Sc$_{3}$TiN$_{4}$ in Cmmm, orthorhombic, neutral Sc monovacancy (site 1 of 2), 32-atom supercell, elemental reference states | PBEsol | E$_{f}$ 5.34 eV
Si$_{2}$CGe in Cmm2, orthorhombic, neutral Ge monovacancy (site 2 of 2), 32-atom supercell, elemental reference states | PET-OMat-S (machine-learned potential) | E$_{f}$ 0.95 eV
Ba$_{2}$HgAsSb in P$\bar{1}$, triclinic, neutral As monovacancy, 30-atom supercell, elemental reference states | r2SCAN | E$_{f}$ 1.89 eV
Sn$_{2}$Pt$_{2}$S$_{3}$Se$_{5}$ in P3m1, trigonal, neutral Sn monovacancy (site 2 of 2), 48-atom supercell, elemental reference states | PET-MAD-S 1.6 (machine-learned potential) (remark: doubtful: it includes the strain energy of another functional's geometry) | E$_{f}$ 4.37 eV
RbBeF$_{3}$ in P2$_{1}$2$_{1}$2$_{1}$, orthorhombic, neutral F monovacancy (site 1 of 3), 40-atom supercell, elemental reference states | r²SCAN+rVV10 | E$_{f}$ 7.32 eV
Rb$_{2}$MgCl$_{2}$Br$_{2}$ in I4/mmm, tetragonal, neutral Br monovacancy, 35-atom supercell, elemental reference states | PBEsol+D3 (remark: doubtful: it includes the strain energy of another functional's geometry) | E$_{f}$ 4.92 eV
InAl$_{6}$Sb$_{7}$ in R3m, rhombohedral, neutral Al monovacancy (site 6 of 6), 42-atom supercell, elemental reference states | PBEsol (remark: doubtful) | E$_{f}$ 2.48 eV
Cu$_{3}$VS$_{4}$ in I$\bar{4}$2m, tetragonal, neutral Cu-on-vanadium antisite defect, 32-atom supercell, elemental reference states | vdW-DF2 (remark: doubtful: it includes the strain energy of another functional's geometry) | E$_{f}$ 3.18 eV
TiV$_{2}$N in P4/nmm, tetragonal, neutral N monovacancy, 32-atom supercell, elemental reference states | HSE06 (remark: doubtful: it includes the strain energy of another functional's geometry) | E$_{f}$ 3.94 eV
PtPd$_{3}$Bi$_{8}$ in R$\bar{3}$, rhombohedral, neutral Pt-on-Bi antisite defect (next to 1 Bi and 3 Pd), 24-atom supercell, elemental reference states | r²SCAN+SOC (remark: doubtful: it includes the strain energy of another functional's geometry) | E$_{f}$ 1.23 eV
BaCuZn$_{2}$ in R$\bar{3}$m, rhombohedral, neutral interstitial Zn, 32-atom supercell, elemental reference states | r2SCAN | E$_{f}$ 0.22 eV
KCu$_{2}$BiCl$_{6}$ in P$\bar{1}$, triclinic, neutral Cu monovacancy, 30-atom supercell, elemental reference states | PBEsol (remark: doubtful: it relaxed to a cell whose proportions differ from the given one's by over 8%) | E$_{f}$ 0.21 eV